| formula | space group | system | functional | remark | result |
|---|---|---|---|---|---|
| InGa3As3Sb | Pm | C substituting for As (next to 3 Ga and 1 In), 1 in 12 | BEEF-vdW | - | computed HOMO-LUMO energy gap ΔE_HL 0.000 eV |
| potassium gallium antimonide (KGaSb₄) | #62 | substitutional Zn on the Ga site, 1 in every 8 substituted | r2SCAN | - | computed HOMO-LUMO energy gap ΔE_HL 0.000 eV |
| Ge₂Si | #157 | substitutional Mn on the Si site, 1 in every 12 substituted | LDA | doubtful: the moment doesn't fit the electron count, so bands are partly filled on this k-mesh | computed HOMO-LUMO energy gap ΔE_HL 0.000 eV |
| kesterite Cu2ZnGeS4 | I-4 | Pd substituting for Cu (site 1 of 2), 1 in 8 | PBEsol | - | computed HOMO-LUMO energy gap ΔE_HL 0.000 eV |
| monoclinic Ga₂Se₃ | - | substitutional Ni on the Ga site (site 2 of 2), 8.33% Ni doping | HSE06 | - | computed HOMO-LUMO energy gap ΔE_HL 0.547 eV; net magnetic moment of the simulation cell (spin only) 3 Bohr magnetons; maximum spin magnetic moment on a single atom 1.554 Bohr magnetons |
| vacancy-ordered double perovskite Cs₂TeBr₆ | #225 | neutral vacant Cs site, 36-atom host supercell | PBEsol | doubtful: the cell's symmetry or starting geometry may have kept it from a lower structure | computed HOMO-LUMO energy gap ΔE_HL 0.000 eV |
| HgAsP | P3m1 | Pb substituting for P, 1 in 9 | r2SCAN+D3(BJ) | - | computed HOMO-LUMO energy gap ΔE_HL 0.000 eV |
| cesium potassium antimonide (CsKSb₃) | #69 | - | SCAN | - | computed HOMO-LUMO energy gap ΔE_HL 0.032 eV |
| cesium lithium bismuth bromide (CsLi₂BiBr₆) | #148 | substitutional Pd on the Li site, 1 in every 6 substituted | DD-r2SCANH | - | computed HOMO-LUMO energy gap ΔE_HL 4.361 eV; net magnetic moment of the simulation cell (spin only) 1 Bohr magnetons; maximum spin magnetic moment on a single atom 0.772 Bohr magnetons |
| In₂AlPSb₂ | #156 | neutral vacant Sb site (site 2 of 4), 48-atom host supercell | LDA | - | computed HOMO-LUMO energy gap ΔE_HL 0.000 eV |
| ordered W₀.₅Mo₀.₅S₀.₅Se₁.₅ | #11 | neutral vacant W site, 24-atom host supercell | HSE06+D3(BJ) | - | computed HOMO-LUMO energy gap ΔE_HL 0.000 eV |
| SrVP₂O₈ | #12 | - | HSE06 | - | computed HOMO-LUMO energy gap ΔE_HL 2.787 eV; maximum spin magnetic moment on a single atom 0.853 Bohr magnetons |
| copper mercury oxide (Cu₂HgO₄) | #88 | substitutional Ga on the Hg site, 1 in every 4 substituted | LDA | - | computed HOMO-LUMO energy gap ΔE_HL 0.000 eV |
| Ta2Nb6AsP7 | Amm2 | neutral P interstitial, 32-atom cell | AM05 | - | computed HOMO-LUMO energy gap ΔE_HL 0.000 eV |
| Ga2AlB2As5 | R3m | neutral As vacancy (next to 4 B), 30-atom cell | r2SCAN+D3(BJ) | doubtful: the moment doesn't fit the electron count, so bands are partly filled on this k-mesh | computed HOMO-LUMO energy gap ΔE_HL 0.000 eV |
| phenacite-type Ge₃N₄ | - | substitutional Au on the Ge site, 1 in every 18 substituted | PBEsol | - | computed HOMO-LUMO energy gap ΔE_HL 0.294 eV |